| Crystal | Case | Theory | Remark | Isotropic ¹¹⁹Sn hyperfine coupling a [MHz] | Axial ¹¹⁹Sn hyperfine coupling b (A∥ = a + 2b) [MHz] |
|---|---|---|---|---|---|
| tetragonal rutile tin dioxide | (Ta_Sn–Zn_Sn) defect complex, charge 0, spin 1/2, about Cs symmetry, nucleus: Sn with 6 O at 2.01 to 2.14 Å, 2.14 Å from the atom with the most spin | DD-PBE0 on HSE06 geometries | the isotropic part lacks core polarization | 140 | 5.42 |